When the reaction Hf(PMe3)* + PMe3(g) → Hf(PMe3)2* at the added Hf atom (originally bonded to 6 F) on HfF4(100) carrying one additional HfF4 formula unit (1.52 nm² surface cell) is calculated with HSE06-D3(BJ)//r2SCAN+rVV10 (remark: not checked against measurements; a state may be metastable), the reaction energy for uptake of the ligand is -1.28 eV.
We ran optB88-vdW on rev-vdW-DF2 geometries on an ordered monolayer of the thiol C11H22S (R-SH → RS* + ½ H2, R = undec-10-enyl) on bare Ru(0001) (4.54 molecules per nm², 2 per cell) (remark: not checked against measurements; noisy by about 0.05 eV) and found that its substrate work function before coating is 5.32 eV.
We ran ωB97M-V//ωB97X-D3(BJ) on gaseous ScMe⁻ (anion of: methylscandium) and found that its GS spin multiplicity is 2.
When a loss peak (mostly the Ge-H stretch of GeH bonded to three Ge) in the infrared difference spectrum (after less before, reacting groups only, field normal to the surface, 20 cm-1 line width) of the step Ge-H* + SiMe3(NMe2) → Ge-SiMe3* + HNMe2 on Ge(100)-(2×1) with the dangling bond of each dimer atom saturated by H (cell area 1.3 nm²) is calculated with r2SCAN+rVV10 (remark: the product may have lower forms), the band position (harmonic approximation) is 2057 cm⁻¹.
When the gas-phase reaction Ge(NH2)2(NMe2)2 → Ge(NH2)2(NMe2) + NMe2 is calculated with a collision-limit estimate on ωB97M-V//PBE0-D3(BJ) (remark: not checked against measurements), the upper bound on log10(k∞/s⁻¹) at 200 °C is -13.1, the upper bound on log10(k∞/s⁻¹) at 300 °C is -7.3 and the upper bound on log10(k∞/s⁻¹) at 400 °C is -3.2.
We ran scalar-relativistic ωB97M-V on the isolated neutral Cl–Pt diatomic system (b = 0 trajectory on the lowest electronic state found, as a function of relative translational energy) (remark: not checked against measurements) and found that its internuclear separation at closest approach for E = 300 eV is 0.837 angstrom, its internuclear separation at closest approach for E = 1000 eV is 0.604 angstrom and its internuclear separation at closest approach for E = 3000 eV is 0.4254 angstrom.
We ran ωB97M-V//ωB97X-D3(BJ) on the gas-phase dissociation CoCl2(py)⁺ → CoCl2⁺ + pyridine (py: pyridine) (remark: not checked against measurements) and found that its 0 K dissociation energy is 3.21 eV.
We ran LAK on r2SCAN geometries on an O atom (bonded to 1 In and 3 Zn; 3.30 Å from the defect) at an O vacancy holding two H (charge 0; as two H on metals; the missing O was bonded to 1 In and 2 Zn; nearest metals Zn at 2.2 Å, In at 2.2 Å, Zn at 2.4 Å, In at 2.9 Å and Zn at 3.2 Å) in a-In–Ga–Zn–O with cation ratio In:Ga:Zn = 2:1:3 (remark: such values missed their lab check; a learned potential made the glass) and found that its nuclear quadrupole coupling constant C_Q of ¹⁷O is 2.96 MHz.